Computed values

ThGa (R-3m); PBEsol; density: 9.462 g/cm³; mean distance to the nearest neighbour: 3.061 Å; shortest distance from Ga to another atom: 3.061 Å